DFT results

Formula  Space group  Method  Calculated width of the largest electronic gap close to E_F [eV]  Calculated electronic gap between occupied and empty levels [eV]
Cs2NaAuF6  #139  SCAN  3.087  1.678